Computed values

DFT-PBE predicts that tin(IV) sulfide (Fd$\bar{3}$m) (+1.5% biaxial strain in the (001) plane) has a density ρ of 4.078 g cm⁻³, an average nearest-neighbour interatomic distance of 2.589 Å, a shortest Sn nearest-neighbour distance of 2.589 Å, a maximum first-shell bond length around tin of 2.619 Å and an ε$_{zz}$ (z normal to the (001) plane) of -1.373 %. Measurements on unstrained SnS2 (P-3m1) find a density of 4.5 g/cm³ (288 to 298 K).
CHGNet 0.3.0+D3(BJ) (machine-learned potential) predicts that low quartz (silicon dioxide) (+1% uniaxial strain along [1-100]) has a softest optical mode frequency at q = 0 (negative if unstable) of 124.8 cm⁻¹.